First-principles data

Calculations on Mg2Cu6B [Fm-3m] with PET-MAD-S 1.6 (machine-learned potential) yield an elastic constant C11 of 150.9 GPa, an elastic constant C12 of 94.89 GPa and an elastic constant C44 of -3.49 GPa.
Calculations on LaOH [R-3m] with MS0 yield a volume of 16 Å³ per atom.
With r2SCAN, we obtain for K2SbO3F [I4mm] a theoretical smallest direct gap of 2.358 eV.
Calculations on Cd2AsAt [I-42d] with PBEsol yield a theoretical band gap of 0.2 eV.
Calculations on Be2Cd2STe3 [P-4m2] with MACE-MPA-0 (machine-learned potential) yield a lowest optical phonon at the zone centre (negative if imaginary) of 22.37 cm⁻¹.
Calculations on AlTe [R-3m] (+0.75% biaxial strain in the (0001) plane) with r2SCAN+rVV10 yield a volume of 32 Å³ per atom.
With N12, we obtain for NaVNiAs2 [I-4m2] a formation energy of -0.4 eV per atom.
Calculations on FrCsAgTlCl6 [F-43m] with PBEsol yield a formation energy of -1.3 eV per atom.
Calculations on InGa4AsP4 [R3m] with PBEsol yield a transverse speed of sound in a polycrystal of 3.150 km/s and an elastic Debye temperature of 373.8 K.
With HSE06, we obtain for HgCd3S3Se [R3m] (on the lattice of HgZn3S3Se) a theoretical smallest direct gap of 1.491 eV.
Calculations on LiBrF4 [I-4] with PBEsol (remark: doubtful) yield a lattice constant c of 4.614 Å.
Calculations on Sr2MgZn [P4/mmm] (+3.38% shear strain between [100] and [001]) with MN15-L yield a density of states within about 0.2 eV of the Fermi level of 0.859 states/eV per atom and a mean Fermi velocity of 3.901 10⁵ m/s.